Calculated properties

Formula  Symmetry  System  Functional  Remark  Formation energy [eV per atom]  observed
Sn<sub>4</sub>Ge<sub>2</sub>S<sub>3</sub>Te<sub>3</sub>  #10  -  DFT-LDA  doubtful: it includes the strain energy of another functional's geometry  -0.21  -
In<sub>3</sub>Sc<sub>5</sub>  #193  -  MACE-MPA-0 (machine-learned potential)  -  -0.36  -
WTi<sub>2</sub>B<sub>2</sub>  #127  -  DFT (r2SCAN)  -  -0.69  -
Co<sub>4</sub>IrTi  #216  -  DFT (PBEsol)  -  -0.24  -
C<sub>14</sub>H<sub>24</sub>Si<sub>2</sub>  #12  -  r2SCAN+D3(BJ)  -  -0.15  -
CdMg<sub>2</sub>Se<sub>2</sub>Te  #36  -  WC  doubtful: it includes the strain energy of another functional's geometry  -0.92  -
Au<sub>2</sub>Ni<sub>3</sub>Ti  #65  -  PET-OMat-S (machine-learned potential)  -  -0.27  -
MoV<sub>2</sub>Se<sub>6</sub>  #2  P-1 order  HSE06+D3(BJ)  doubtful: it includes the strain energy of another functional's geometry  -0.65  -
TaSrO<sub>2</sub>  #12  -  hybrid DFT (HSE06)  doubtful: it includes the strain energy of another functional's geometry  -1.77  -
AuMn<sub>4</sub>C<sub>2</sub>As  #187  -  DFT (r2SCAN)  -  -0.11  -
AgRu<sub>4</sub>Nb<sub>3</sub>  #139  -  PET-OMat-S (machine-learned potential)  -  -0.09  -
Sr<sub>2</sub>TeI<sub>2</sub>  #166  -  r2SCAN+D3(BJ)  -  -2.14  -
VTi<sub>3</sub>C<sub>3</sub>N  #160  -  PET-MAD-S 1.6 (machine-learned potential)  -  -1.20  -
Al<sub>5</sub>N<sub>2</sub>As<sub>3</sub>  #160  -  DFT (PBEsol)  -  -0.45  -
AuMnZrS4  Imma  -  DFT (r2SCAN)  -  -1.05  -
SnCuSb<sub>2</sub>  #122  -  DFT (PBEsol)  -  0.11  -
Al<sub>5</sub>Ga<sub>3</sub>N<sub>7</sub>As  #160  -  DFT (PBEsol)  -  -0.89  -
Al<sub>2</sub>Zn<sub>2</sub>Ti<sub>2</sub>Hf  #8  Cm order with 70% unlike pairs  hybrid DFT (HSE06)  doubtful: it includes the strain energy of another functional's geometry  -0.31  -
Zr2NiAs2  P63/mmc  -  MS-PBEl  -  -1.09  -
W<sub>4</sub>HfSi<sub>3</sub>C<sub>8</sub>  #156  -  DFT-LDA  doubtful: it includes the strain energy of another functional's geometry  0.32  -
Bi<sub>2</sub>NiGd  #129  -  DFT (r2SCAN)  -  -0.50  -
Hf3V2O10  R-3m  -  OFR2  doubtful: it includes the strain energy of another functional's geometry  -3.03  -
TiAgF6  P-1  -  DFT (PBEsol)  -  -2.49  -
manganese fluorotitanate  #225  -  WC  -  -2.97  -
Sn<sub>4</sub>CoOs  #97  -  PET-OMat-S (machine-learned potential)  -  0.02  -
molybdenum(IV) oxide  #225  -  BLYP  doubtful: it includes the strain energy of another functional's geometry  -1.82  MoO2 (monoclinic, P21/c): formation enthalpy -589 kJ/mol
Cu2HfSSe2  C2/m  -  rSCAN  -  -0.93  -
Zn<sub>2</sub>CoMn  #123  -  RPA@PBEsol  doubtful: it includes the strain energy of another functional's geometry  -0.05  -
Ta3Fe2Cu  P4/mmm  -  MACE-MPA-0 (machine-learned potential)  -  -0.02  -
Li<sub>2</sub>MgSiS<sub>4</sub>  #121  -  DFT-LDA  -  -1.36  -
CuNiMg<sub>2</sub>  #225  -  RPA@r2SCAN  -  -0.10  -
BiPSe<sub>3</sub>  #11  -  AM05  -  -0.16  -